Computed values

Calculations on CoNi5 (space group Cmmm) with LDA yield an average DOS within approximately ±0.2 eV of the Fermi level of 1.441 states/eV per atom, a spin polarization near the Fermi level of -77.79 % and a highest spin magnetic moment among all atomic sites of 1.658 μB. Calculations on Pb5Se7 (space group C2/m, No. 12) (same cell size and shape as Sn5Se7) with HISS (remark: doubtful) yield a computed VBM–CBM gap of 0.2 eV. With optB88-vdW, we obtain for PtAu2Al (space group I4/mcm, No. 140) (remark: doubtful: it includes the strain energy of another functional's geometry) a heat of formation of -0.3 eV atom⁻¹. With optB88-vdW, we obtain for MgInAlSeS3 (space group P1, No. 1) (remark: doubtful) a mh* (harmonic average over directions) of 1.272 m₀. With PBEsol, we obtain for Ru2GeSb (space group Pmc21, No. 26) (remark: without LO-TO splitting) a highest phonon wavenumber at q = 0 (without LO–TO splitting) of 281 cm⁻¹. With rVV10, we obtain for zirconium ditelluride (space group P63mc, No. 186) a min. optical phonon freq. at Γ (imag. as negative) of 18.55 cm⁻¹. Calculations on Bi3SbSe2Te4 (space group R3m, No. 160) (under uniaxial strain of +1.5% in the [1-100] direction, other dimensions fixed) with rVV10 yield a computed VBM–CBM gap of 0.2 eV. With r2SCAN+SOC, we obtain for InGa4As2P3 (space group R3m, No. 160) an average volume per atom of 22 Å³/atom. Calculations on GaAl2P2N (space group Imm2, No. 44) with vdW-DF-C09 (remark: doubtful: it includes the strain energy of another functional's geometry) yield a heat of formation of -0.6 eV atom⁻¹. Calculations on Cu3Ni2 (space group C2/m) with TM (remark: doubtful: it includes the strain energy of another functional's geometry) yield a heat of formation of 0.1 eV atom⁻¹. Calculations on ZrTiMo2Si4 (space group Pm, No. 6) with PET-MAD-S 1.6 (machine-learned potential) (remark: doubtful: it relaxed to a cell whose proportions differ from the given one's by over 8%) yield a min. optical phonon freq. at Γ (imag. as negative) of 159.1 cm⁻¹. With PBEsol, we obtain for InNbCu4 (space group F-43m, No. 216) an average DOS within approximately ±0.2 eV of the Fermi level of 0.722 states/eV per atom, a spin polarization near the Fermi level of 50.00 % and a highest spin magnetic moment among all atomic sites of 1.022 μB. Calculations on Ta3Pt4Cu (space group Pmmm) with HISS yield a min. optical phonon freq. at Γ (imag. as negative) of 46.88 cm⁻¹. Calculations on KClF2 (space group C2/m, No. 12) with PBEsol yield a min. optical phonon freq. at Γ (imag. as negative) of 91.87 cm⁻¹, a mean high-frequency relative permittivity of 2.129 and a direction-averaged n(0) of 1.459. With rVV10, we obtain for GeSb4Se7 (space group P-3m1, No. 164) (+1.5% shear, axes [1-100] and [0001]) a strain energy Es of 0.549 meV/atom and a shear stress component of 0.433 GPa. Calculations on Pd5Cu (space group P-62m) with PET-MAD-S 1.6 (machine-learned potential) yield an average volume per atom of 15 Å³/atom.